Simulation summary

compound & space group & case & method & remark & result \\
\hline
YbAl$_{2}$Ge$_{2}$ & P-3m1 & - & HSE06 hybrid DFT & - & average DOS within approximately ±0.4 eV of the Fermi level 0.113 states/eV per atom \\
HfTaSn2S8 & C2/m & Bi substituting for Sn, 1 in 4 & OFR2 & doubtful: it includes the strain energy of another functional's geometry & ΔE$_{sub}$ 1.38 eV \\
MoSi2-type Ti$_{2}$Pd & - & vanadium-for-Ti substitution, 1 in every 18 substituted & r2SCAN meta-GGA & - & average DOS within approximately ±0.4 eV of the Fermi level 0.739 states/eV per atom \\
ordered K$_{1.5}$Na$_{1.5}$Bi (11-20) & P3m1 & 11.3 Å thick & HSE06 hybrid DFT & - & surface energy σ 0.27 J m⁻² \\
TiMnFeAl & F-43m & - & r2SCAN meta-GGA & doubtful & a 6.036 Å \\
Ti$_{8}$AlSb$_{2}$ (100) & C2/m & 13.3 Å thick & HSE06 hybrid DFT & - & calculated band-gap energy 0.00 eV \\
PdTl$_{2}$Br$_{2}$Cl$_{4}$ & I4/mmm & Al-for-Tl substitution, 1 in every 8 substituted & DFT (PBEsol) & - & mean dopant–neighbour distance over the 12 closest atoms 3.322 Å; ΔV/V (per-atom volumes) 8.785 % \\
Ca2ZrSnPN3 & Pm & - & DFT (PBEsol) & - & average DOS within approximately ±0.4 eV of the Fermi level 0.068 states/eV per atom; mixing energy relative to Ca$_{2}$ZrSnN$_{4}$ and Ca$_{2}$ZrSnP$_{4}$ in the P2/m structure 166.6 meV atom⁻¹ \\
CrRh$_{2}$ (010) & Cmcm & 20.5 Å thick & HSE06 hybrid DFT & - & average DOS within approximately ±0.2 eV of the Fermi level 0.790 states/eV per atom \\
VMo$_{8}$ & I4/mmm & - & r2SCAN meta-GGA & - & volume 15.4 Å³ per atom \\
Nb$_{3}$Si$_{2}$ & P4/mbm & Fe-for-Nb substitution (4-fold site), Fe doping level: 8.33% & BEEF-vdW & - & average DOS within approximately ±0.4 eV of the Fermi level 0.571 states/eV per atom; DOS spin polarization near E$_{F}$ -13.93 %; net spin magnetisation per cell 2.735 μB; highest spin moment of any atom 2.472 μB \\
Ru2CuO6 & P42/mnm & (100) surface, 4.5 Å film & BEEF-vdW & doubtful: it includes the strain energy of another functional's geometry & surface energy σ 0.88 J m⁻² \\
Hf$_{2}$ZrS$_{2}$Se$_{4}$ & P-3m1 & - & HSE06+D3(BJ) & - & calculated largest spacing between adjacent energy levels near the Fermi level 0.799 eV; calculated energy separation between the highest filled and lowest empty states 0.799 eV \\
Sc$_{4}$IrAl$_{3}$ & Pmmm & neutral Sc antisite on the Al site (next to 6 Al and 8 Sc), 32-atom simulation cell, with respect to the elemental phases & r2SCAN meta-GGA & - & formation energy 1.44 eV \\
WTi$_{2}$VO$_{8}$ & Cmmm & - & r2SCAN meta-GGA & not the ground state & a 6.523 Å; unit-cell parameter b 6.603 Å; lattice parameter c 5.940 Å \\
Sr$_{2}$MgPt$_{2}$Sn$_{3}$ & Cm & - & r2SCAN meta-GGA & - & a 11.59 Å; unit-cell parameter b 4.438 Å; lattice parameter c 7.652 Å \\
Ca$_{6}$NbO$_{8}$ & Fm-3m & neutral O monovacancy (5-fold site), 30-atom simulation cell, with respect to the elemental phases & r2SCAN meta-GGA & - & formation energy 6.87 eV \\
Pb$_{4}$Sn$_{2}$S$_{3}$Se$_{3}$ & Cm & Tl-for-Pb substitution (site 1 of 4), Tl doping level: 12.5% & HLE17 & - & calculated largest spacing between adjacent energy levels near the Fermi level 0.913 eV; calculated energy separation between the highest filled and lowest empty states 0.000 eV \\
Ba$_{5}$Se$_{2}$S$_{2}$Te & Cm & - & LAK & - & calculated band-gap energy 2.33 eV \\
Ga$_{4}$N$_{3}$P & Pm & - & r2SCAN meta-GGA & - & ρ$_{calc}$ 5.456 g/cm³; average nearest-neighbor distance 2.004 Å; a 5.488 Å; unit-cell parameter b 3.345 Å; lattice parameter c 5.835 Å; lattice angle β of the conventional cell 90.34 deg \\
Hf$_{2}$Co$_{12}$Si$_{7}$ & P-6 & Pt-for-Co substitution (4-fold site), 1 in every 24 substituted & r2SCAN meta-GGA & - & a 8.986 Å; lattice parameter c 3.554 Å; mean dopant–neighbour distance over the 4 closest atoms 2.370 Å; ΔV/V (per-atom volumes) 1.392 % \\
YSc$_{2}$N & R-3m & - & DFT-LDA & - & average DOS within approximately ±0.2 eV of the Fermi level 1.073 states/eV per atom; avg. Fermi velocity v$_{F}$ 1.907 10⁵ m/s \\
TiFeCoGa & F-43m & neutral Fe monovacancy, supercell of 32 atoms & r2SCAN meta-GGA & - & average outward displacement of the defect's nearest neighbors -0.051 Å; largest host-atom relaxation distance 0.076 Å \\
BaSrMgPd (11-20) & R3m & 9.1 Å thick & MACE-MPA-0 (machine-learned potential) & - & surface energy σ 0.39 J m⁻² \\
In7P6As & R3m & Ge substituting for In (site 2 of 7), 1 in 21 & r2SCAN+rVV10 & doubtful: it includes the strain energy of another functional's geometry & ΔE$_{sub}$ 1.46 eV \\
cadmium sulfide (CdS) & R3m & neutral S monovacancy (site 2 of 4), 32-atom supercell, Cd-rich conditions & r2SCAN meta-GGA & - & formation energy 1.44 eV \\
L12 Ni$_{3}$Ge & - & Zn-for-Ge substitution, 1 in every 8 substituted & r2SCAN meta-GGA & - & ΔE$_{sub}$ 0.64 eV \\
MoVSn$_{2}$S$_{8}$ & P3m1 & - & HSE06+D3(BJ) & doubtful: the average over energy may be far from the value at the Fermi level itself, and can even change the other way & DOS spin polarization near E$_{F}$ 31.61 % \\
FeRh2Al8 & - & (001) film, about 11 Å thick (on the ordered crystal's own axes), with In for the outermost Al & PBEsol+DMFT & - & largest local d moment surviving at long times in the paramagnet 0.505 μB; largest instantaneous d-shell magnetic moment 1.769 μB; quasiparticle mass enhancement 1/Z 1.363 \\
Pd$_{2}$CuIn$_{4}$ (10-11) & R-3m & 3.6 Å thick & HSE06 hybrid DFT & doubtful: it includes the strain energy of another functional's geometry & surface energy σ 0.72 J m⁻² \\
TaGe & P213 & (001) surface, 5.1 Å film & HSE12 & - & workfunction 4.02 eV \\
zeta-vanadium pentoxide & - & neutral H interstitial, supercell of 42 atoms & r2SCAN meta-GGA & - & largest host-atom relaxation distance 0.166 Å \\